First-principles data

Crystal; Space group; Case; Functional; Remark; Result
hydroxylated tetragonal SrTiO3(001), SrO-ended, with 3.3 OH that bridge two Sr and 3.3 lattice OH per nm²; -; etch step *Sr + *OH + HCl(g) → *Sr-Cl + H2O(g) (HCl turning OH into H2O, with its Cl going to Sr), cell area 1.21 nm²; ωB97M-V//r2SCAN+rVV10; "not checked against measurements; a better way to the gas may need less; no saddle was found; the surface is metastable, as it has a lower form"; largest cumulative energy rise from any state to a later one on the reaction and desorption pathway 1.17 eV
gas-phase dissociative ionization e⁻ + HfF(NMe2)2 → Hf(NMe2)2 + F⁺ + 2 e⁻; -; -; PBE0-D3(BJ)//ωB97X-D3(BJ); not checked against measurements; reaction threshold energy from thermochemistry at 0 K 24.17 eV
Be and Ge co-doped wurtzite AlN (4.17% and 4.17% of cation sites, respectively); -; fully relaxed, single Al44Be2Ge2N48 SQS; hybrid DFT (HSE06); -; "static dielectric tensor component ε11 = ε22 at constant strain (3 ∥ c) 7.94; static dielectric constant along c at fixed strain 9.34"
diamond cubic Si; Fd-3m; Y_Si defect, net spin moment: 0 μB for charge +1, 1 μB for charge 0; HISS; "one vibration describes it poorly; such values missed their lab check"; "effective harmonic phonon energy of the q = +1 potential energy curve in the +1/0 configuration coordinate diagram 10 meV; Huang–Rhys factor in charge state 0, starting from the geometry of charge state +1 19; effective harmonic phonon energy of the q = 0 potential energy curve in the +1/0 configuration coordinate diagram 9 meV; FWHM at 0 K of the luminescence from electron capture by a centre of charge +1 0.03 eV"
reaction Ru(PhEt)(chd)* → Ru(cyclo[C(CHCH3)CHCHCHCHCH])(chd)* + H* on Ru(0001) precovered with 7.5 NH per nm²; -; 1.59 nm² cell, PhEt: ethylbenzene, chd: 1,3-cyclohexadiene; rev-vdW-DF2; "this method missed its lab check on clean surfaces' barriers; it binds differently on the clean surface"; transition-state energy relative to that on the clean surface, both referenced to the gas phase 1.21 eV
adsorbate-free Ge(100) with buckled Ge-Ge dimers in a p(2×2) arrangement; -; "Hf atom (in Cl3Hf; bonded to 3 Cl, and to 2 Ge of the surface) of the adsorbed product of the step HfCl4 → HfCl3* + Cl*, areal coverage of 0.78 per square nanometer"; r2SCAN ΔSCF on r2SCAN+rVV10 geometries; "not checked against measurements; the product may have lower forms; less sure for a transition metal in a compound"; Hf 4f7/2 CLS in the initial-state approximation, relative to Hf bonded to 4 Cl in an isolated HfCl4 molecule -0.23 eV
gas-phase reaction Pb(OEt)2 → PbH(OEt) + MeCHO; -; -; ωB97M(2)//PBE0-D3(BJ); not checked against measurements; reaction enthalpy ΔHr at T = 298 K 129.1 kJ/mol
Gd,Nb-codoped polar orthorhombic ZrO2 (Pca2₁) with 3.12% Gd and 3.12% Nb on the cation sites; -; fully relaxed, single Zr30GdNbO64 SQS; r2SCAN+rVV10; -; "effective coordination number (ECN) of Gd 6.8; average bond length of Gd 2.291 Å; effective coordination number (ECN) of Zr 6.7; average bond length of Zr 2.146 Å; effective coordination number (ECN) of Nb 6.4; average bond length of Nb 2.044 Å"
wurtzite GaN; -; Al_Ga–N_i pair, charge +1, spin 1, about Cs symmetry, nucleus: Ga with 4 N at 1.92 to 1.95 Å, 4.56 Å from the atom with the most spin, mean of 2 alike; r2SCAN on HSE06 geometries; -; "e²qQ/h for ⁶⁹Ga -7.06 MHz; site spin magnetisation (Voronoi-cell integration) 0.004 electrons"
4H-SiC; -; W_i defect, 4H polytype, charge +3, spin 1/2, about Cs symmetry, nucleus: Si with 3 C at 1.75 to 1.91 Å and 1 W at 2.25 Å, 2.25 Å from the atom with the most spin; DD-PBE0 on HSE06 geometries; the isotropic part lacks core polarization; "²⁹Si isotropic hf coupling (Axx + Ayy + Azz)/3 6.50 MHz; anisotropic HF interaction constant b for ²⁹Si (defined by A∥ = a + 2b) 0.92 MHz"
gas-phase ion-pair formation e⁻ + Ta(tBu)Cl4 → TaCl4⁻ + tBu⁺ + e⁻; -; -; PBE0-D3(BJ)//ωB97X-D3(BJ); "not checked against measurements; a ground state's spin is unsure"; reaction threshold energy from thermochemistry at 0 K 6.75 eV
Br in place of one Mo atom 4.6 Å below the Mo(100) surface; -; -; rev-vdW-DF2; -; "Br height above the topmost atoms of the clean surface -4.47 Å; displacement Δr of Br from its nominal lattice site 0.13 Å; distance from the bromine atom to its nearest molybdenum neighbor 2.65 Å; Bader charge on Br -0.62 e; maximum atomic displacement d_max in the host 0.09 Å"
isolated Ru adatom on Cu(100) covered with 0.25 ML of I; -; -; r2SCAN+rVV10; the added element's arrangement is assumed; "d_min(adatom–Cu) at the saddle point of the lowest-energy hopping path 2.43 Å; zTS − z_top(clean) for the lowest-barrier hop -0.15 Å; net Bader charge at the saddle point of the lowest-energy hopping path 0.23 e; absolute Hirshfeld spin moment of the adatom at the saddle point of the easiest hop 2.36 Bohr magnetons"
substitutional Y on the Hf site with a paired O vacancy at the 180° domain boundary on the (100) plane in polar Pca2₁ Hf0.5Zr0.5O2; -; with the tetragonal pattern reversed and the polar layers in register, cations ordered in planes that alternate along c, charge +1, defect at (0, 0, 0) and (-0.25, -0.25, 0.25) of the non-polar parent's cell, 3-fold O site, one defect per 51 Å² of wall, wall moving with oxygen crossing the cation plane; r2SCAN+rVV10; not checked against measurements; energy barrier for moving the defect-free domain wall over the same wall area 0.112 eV
α-cristobalite SiO2(101) surface with a single-silanol density of 4.9 nm⁻²; -; "reaction O-SiH2I* + NH3 → O-SiH2(NH2)* + HI (co-reactant's ligand exchange; following O-H* + SiH2I2 → O-SiH2I* + HI; the grafted Si is bonded to one O of the surface), surface supercell of 1.63 nm²"; r2SCAN+rVV10; not checked against measurements; "E_ads of the unreacted molecule (negative = bound) -0.70 eV; overall reaction energy, from separated reactants to separated products 0.03 eV; energy change from separated reactants to products still adsorbed on the surface -0.35 eV; E_des of the gaseous product 0.38 eV"
bixbyite In2O3; -; V_In defect, In site with 6 O ligands, mean bond length 2.18 Å, net spin moment 1 μB when the charge is -2 and 0 μB when it is -3, metastable geometry at charge -2; HISS; "one charge is never the lowest (negative U); the host also self-traps holes; such values missed their lab check"; vertical photoluminescence energy for hole capture at charge -3 1.02 eV
amorphous In_5Y_1O_x; -; -; hybrid DFT (HSE06); "a learned potential made the glass; not checked against measurements; this method's gaps are too narrow, to judge by measurements on In-Ga-Zn oxides; larger cells give narrower gaps"; calculated Eg with tail states 2.46 eV
Ga and Y co-doped wurtzite AlN (16.7% and 16.7% of cation sites, respectively); -; fully relaxed, single Al32Ga8Y8N48 SQS; hybrid DFT (HSE06); the same calculation in r2SCAN+rVV10 missed its lab check; "ordinary component of the high-frequency dielectric tensor, E ⊥ c 4.73; electronic dielectric constant along [0001] 4.83"
periclase (MgO); -; N_O defect, charge -1, atom: Mg with 1 N at 2.05 Å and 5 O at 2.14 to 2.15 Å, 2.1 Å from the defect; HSE06 ΔSCF on r2SCAN geometries; "such values missed their lab check, which had only other elements; the frozen core may make Mg's shifts 10 to 20% too large"; ΔEB(Mg 2p) relative to the perfect crystal -1.02 eV
the aqueous cleavage of the Si-O bond of SiF3-OSiH3 (a cluster model of SiO2) by two HF; -; 3 further explicit waters, etchant at 1 mol/L, its parts already together, an alternative to the lowest path found, associative path; DLPNO-CCSD(T)/CBS//B3LYP-D4 plus ωB97M-V/SMD solvation; this method missed its lab check; largest free energy barrier at 25 °C measured from the reactants or any preceding minimum 52.4 kJ/mol
protolytic elimination of HBr from BBr3 + HI to form BBr2I in the gas phase; -; -; transition-state theory with Eckart tunneling on ωB97M-V//ωB97X-D3(BJ); this method missed its lab check on rates; "log10 of the reaction efficiency k/k_coll at 100 °C in the high-pressure limit -17.2; log10 of the reaction efficiency k/k_coll at 200 °C in the high-pressure limit -14.3; log10 of the reaction efficiency k/k_coll at 300 °C in the high-pressure limit -12.4; log10 of the reaction efficiency k/k_coll at 400 °C in the high-pressure limit -11.0"
ZnInGaO4; R3m; La_In defect, ordered structure, neutral charge state, defect concentration 1×10²⁰ cm⁻³; HSE06 (partly with r2SCAN force constants) + T-matrix and Boltzmann transport; "the same calculation in r2SCAN missed its lab check; the real, disordered material conducts heat much less well"; "mode-averaged phonon scattering rate at 0.5 THz due solely to defect-induced mass disorder 0.00064 ns⁻¹; mode-averaged phonon scattering rate at 1 THz due solely to defect-induced mass disorder 0.011 ns⁻¹; mode-averaged phonon scattering rate at 1.5 THz due solely to defect-induced mass disorder 0.066 ns⁻¹; mode-averaged phonon scattering rate at 2 THz due solely to defect-induced mass disorder 0.26 ns⁻¹; mode-averaged phonon scattering rate at 3 THz due solely to defect-induced mass disorder 8.2 ns⁻¹; mode-averaged phonon scattering rate at 4 THz due solely to defect-induced mass disorder 5.3 ns⁻¹"
gaseous SiMeF; -; name: fluoro(methyl)silicon; ωB97X-D3(BJ); -; "E_ZPE 1.030 eV; lowest harmonic frequency 88 cm-1; highest harmonic vibrational frequency 3143 cm-1"
reaction Rh(acac)(CO)2* → Rh(CH3C(O)CHC(CH2)O)(CO)2* + H* on Rh(111) precovered with 5.1 O per nm²; -; 1.57 nm² cell, acac: acetylacetonate; harmonic transition-state theory on rev-vdW-DF2; "this method missed its lab check on clean surfaces' barriers; may be too fast, as any rise to the separated fragments isn't counted"; "log10 kf(200 °C) in s⁻¹ 9.1; log10 kf(300 °C) in s⁻¹ 9.6; log10 kf(400 °C) in s⁻¹ 10.0; log10 γ (reaction probability per gas-phase collision with the surface, no blocking by the layer, 300 °C) 0.0"